formula, system, functional, remark, attempt frequency at 300 °C [s⁻¹]
P diffusion into the Pd(100) surface, "1.6 P atoms/nm², from its most stable site up to 2.15 Å deep to that 2.15 to 4.3 Å deep", rev-vdW-DF2, "not checked against measurements; a host atom moved far off its site; metastable, as a structure with a displaced host atom lies lower; the saddle leads to a state with a displaced host atom", 5.6e+12